Simulation summary

Formula	Space group	System	Functional	Remark	Result
amorphous Al2O3 surface with an OH density of 7.2 nm⁻²	-	reaction O-H* + MoO2Cl2 → O-MoO2Cl* + HCl at a full inhibitor layer of aniline (bound by aniline + OH* → C6H6N* + H2O; 4.5 per nm²), supercell area 1.11 nm², p_gas = 10 Pa	transition-state theory on HSE06-D3(BJ)//r2SCAN+rVV10	not checked against measurements; an unconfirmed saddle; one patch of a glass that a learned potential made; the slab has a lower form; with estimated vibrations	log10(k/s⁻¹) from the adsorbed state at 400 °C -3.6
amorphous InGaZnO4 generated with a cooling rate of 3 K/ps	-	O vacancy holding one H (charge 0; as H on metal; the missing O was bonded to 1 In, 1 Ga and 2 Zn; nearest metals Ga at 1.8 Å, Zn at 2.1 Å, In at 2.4 Å, Zn at 2.5 Å and Ga at 3.5 Å)	LAK on r2SCAN geometries	not checked against measurements; a learned potential made the glass; it may ionize in a larger cell; this form is never the stable one in HSE06	standard deviation of the full EPR spectrum due to In, Ga and H hyperfine splittings 68.0 mT; rms width of the whole ESR spectrum from In, Ga and H hyperfine coupling with the dominant nucleus omitted 20.7 mT; spin PR (fraction of the ~170-atom supercell) 0.043
In-doped Σ9 (221)[1-10] symmetric tilt grain boundary of fcc Cu	-	one segregated atom for every 0.77 nm² of boundary	r²SCAN	not checked against measurements	segregation energy to the free surface, referenced to a substitutional solute in bulk Cu, most favourable site on either fracture surface (negative favours segregation) -1.28 eV
electron-induced dipolar dissociation of gaseous PbF3 into F⁻ and PbF2⁺	-	-	B2GP-PLYP-D3(BJ)//ωB97X-D3(BJ)	not checked against measurements	thermochemical threshold at 0 K 9.48 eV
one Sn atom on free-standing monolayer 1H-MoS2 with one S vacancy in the upper face	-	-	HSE06+rVV10 on r2SCAN+rVV10 geometries	not checked against measurements; assumes that the spin changes freely	through-sheet diffusion barrier from above, starting at the landing site 6.92 eV; ΔE‡ for upward passage through the sheet, relative to the landing site on the lower face 5.13 eV
monoclinic ZrO2	P21/c	interstitial O, charge +2, atom: O with 2 O at 1.47 to 1.49 Å and 2 Zr at 2.29 to 2.60 Å, part of the defect	r2SCAN ΔSCF	such values missed their lab check; less sure, as charge may have moved towards the hole	O 1s core-level shift with respect to the site-averaged pristine bulk value 5.64 eV; final-state relaxation contribution to the O 1s BE shift from the perfect-lattice O site average -0.38 eV
asymmetric 73° grain boundary (4 -1 -3)/(-2 1 15) in D023 Al3Zr	-	-	r²SCAN	-	area-normalised excess volume 0.38 Å; minimum Al-Al distance 2.45 Å; minimum Al-Zr internuclear distance 2.68 Å; minimum Zr-Zr distance 3.06 Å
Si(111), with one Cl on each top Si atom	-	etch step (*Si)3SiCl + HF(g) → (*Si)3SiF + HCl(g) (HF replacing Cl), 1.15 nm² cell	transition-state theory on HSE06-D3(BJ)//r2SCAN+rVV10	r2SCAN+rVV10 missed its lab check on barriers; a higher saddle may lie on the way	log₁₀ of the barrier-crossing rate (s⁻¹ per free site) from the gas phase at 25 °C and 1 Torr -21.1; log₁₀ of the barrier-crossing rate (s⁻¹ per free site) from the gas phase at 250 °C and 1 Torr -10.9; log₁₀ of the barrier-crossing rate (s⁻¹ per free site) from the gas phase at 600 °C and 1 Torr -5.3; log10 of the rate constant in s⁻¹ for reaction from the adsorbed state at 25 °C -14.6
amorphous 3:1:2 indium-gallium-zinc oxide	-	Zn atom (bonded to 5 O; 3.48 Å from the defect) at an O vacancy (charge 0; the missing O was bonded to 2 In and 1 Ga; nearest metals In at 1.7 Å, In at 2.3 Å, Ga at 2.4 Å, Ga at 3.1 Å and Zn at 3.5 Å)	r²SCAN	such values missed their lab check; a learned potential made the glass; it may ionize in a larger cell	⁶⁷Zn C_Q 22.7 MHz; EFG asymmetry parameter η 0.65
wurtzite CoO(0001) with 5.7 bridging OH per nm² (a model of cobalt's native oxide)	-	reaction O-H* + HfCp(OMe)3 → O-Hf(C5H5)(OMe)2* + MeOH (HfCp(OMe)3 = (cyclopentadienyl)trimethoxohafnium), 1.40 nm² cell, gas at 10 Pa	transition-state theory on rev-vdW-DF2//r2SCAN+rVV10	this method missed its lab check on sticking probabilities; includes a rearrangement of the surface; this method nearly closes the oxide's gap	Arrhenius activation energy Ea with the adsorbed state as initial state, T = 250 °C 0.40 eV; log10(k/s⁻¹) from the adsorbed state at 250 °C 10.5
gaseous Al(Me-amd)3	-	Me-amd: N,N'-dimethylacetamidinato	PBE0-D3(BJ)	-	dipole moment of the molecule, μ 0.01 D; HOMO energy, E_HOMO -5.20 eV; calculated ε_LUMO − ε_HOMO 4.91 eV; zero-point correction 1034.4 kJ mol⁻¹; standard entropy S° at 298 K 738 J/(mol K); harmonic ν̃ of the most intense IR band 1635 cm-1
a shorted capacitor of wurtzite Al0.67Sc0.33N (0001) between Ta(110) electrodes	-	8 cation planes thick, ordered alloy with zigzag chains of the rarer cation, bcc Ta strained to fit the film, single domain, at the interface that the polarization points away from	r2SCAN+rVV10	not checked against measurements; the electrode is strained by up to 5.2%; an interface reacted	density of atomic contacts across the interface between film-side N and electrode-side Ta 26.5 per nm²; smallest interatomic separation between film-side N and electrode-side Ta 2.04 Å; mean interfacial bond length between film N and electrode Ta 2.22 Å; density of atomic contacts across the interface between film-side Al and electrode-side Ta 20.5 per nm²; smallest interatomic separation between film-side Al and electrode-side Ta 2.70 Å; mean interfacial bond length between film Al and electrode Ta 3.02 Å
second transition state in the aqueous cleavage of the Si-C bond of SiF3-CH3 (a cluster model of a low-k organosilicate) by OH⁻	-	1 further explicit water, etchant at 1 mol/L, associative path; at this point: Si-O forms, Si-C breaks and H transfer	B3LYP-D4/C-PCM	-	Si–C distance to the leaving group 2.189 Å; unsigned wavenumber of the imaginary mode 1451 cm-1; Si-O distance (forming bond) 1.912 Å; entering group–reaction centre–leaving group angle 78 °
clean Al(111) surface	-	etch step HCl(g) → Cl (on 1 Al) + H (on 3 Al) (HCl breaking its H-Cl bond), 1.10 nm² surface cell	RPBE//r2SCAN+rVV10	not checked against measurements	Ea from the adsorbed state 0.38 eV; transition state energy with respect to the separated reactants 0.39 eV; energy barrier for the back reaction 1.06 eV
the gas-phase dissociation AlCl2(PH3) → AlCl(PH3) + Cl	-	-	B2GP-PLYP-D3(BJ)//ωB97X-D3(BJ)	not checked against measurements	D_0 3.42 eV
elementary step CH3CH2C* + * → CH3CHC* + H* on Ir(211)	-	-	RPBE//rev-vdW-DF2	-	activation energy from the adsorbed reactant 0.58 eV
amorphous SiO2 surface with an OH density of 4.1 nm⁻²	-	reaction O-H* + Si3H8 → O-SiH2(SiH3)* + SiH4, 1.45 nm² supercell	ωB97M-V//r2SCAN+rVV10	not checked against measurements; one patch of a glass that a learned potential made; the slab has a lower form	final-state energy with products adsorbed, relative to reactants at infinite separation -1.39 eV; ΔE_rxn (separated reactants → separated products) -1.22 eV; desorption energy of the gaseous by-product 0.17 eV
tetragonal (P42/nmc) ZrO2 co-doped with 3.12 at.% Gd and 3.12 at.% Nb (cation basis)	-	zero stress, one Zr30GdNbO64 special quasirandom structure (SQS)	r2SCAN+rVV10	not checked against measurements	pseudocubic short-axis length 5.088 Å; length of the middle pseudocubic axis 5.093 Å; largest pseudocubic lattice parameter 5.211 Å
AlCl(OH)(g) dissociating to AlCl(g) and OH(g)	-	-	CCSD(T)//ωB97X-D3(BJ)	not checked against measurements	D_0 3.40 eV
180° polarization domain wall on the (100) plane of orthorhombic Hf0.5Zr0.5O2 (space group No. 29, Pca2_1)	-	with the tetragonal pattern reversed and the polar layers in register, cations ordered in planes that alternate along b	r2SCAN+rVV10	not checked against measurements	calculated bandgap energy (of a single domain, on the supercell's k-mesh) 4.58 eV; calculated bandgap energy (with the walls, on the supercell's k-mesh) 4.40 eV; valence band maximum relative to that of a single domain 0.14 eV; conduction band offset relative to a single domain -0.04 eV
Si2N• center near the Si3N4/Si(001) interface	-	0.4 Å into the Si from interface 1, total charge 0, reaction: N• + H2 → N-H + H	LC-ωPBE	one path at one site in one model; the released atom ends up bonded, not free; not checked against measurements	energy of the transition state with respect to the neutral dangling bond plus free H2 1.26 eV; energy of the separated products relative to the separated reactants 0.00 eV
S substituting for Al at the Σ3 (112)[1-10] symmetric tilt grain boundary in CsCl-type RuAl	-	solute coverage of 1.15 nm⁻²	r²SCAN	not checked against measurements	ΔE_seg, most stable site, referenced to the like site in bulk RuAl (negative for binding) -0.25 eV
one N atom replacing one O atom in amorphous In-Ga-Zn oxide (In:Ga:Zn atomic ratio 4:1:1)	-	at an O site with original In–O bond lengths of 2.12, 2.15, 2.17 and 2.20 Å	HSE	a learned potential made the glass; not checked against measurements, and a related check on crystals missed; a single hole may be bound too weakly; one site in one model	donor ionization energy (+1/0) 0.30 eV; (0/-1) level's depth below the conduction band minimum 0.96 eV; (+1/0) level relative to the valence band maximum 1.81 eV; acceptor ionization energy (0/-1) 1.15 eV
reaction Al(CH3)3(g) + CoCl2(g) → CoAl(s) + 1/2 C2H6(g) + 2 CH3Cl(g)	-	-	ωB97M(2) with measured sublimation enthalpies and rev-vdW-DF2's formation energy of the solid	the same calculation in ωB97M-V missed its lab check	enthalpy change of the reaction at 298 K -1.64 eV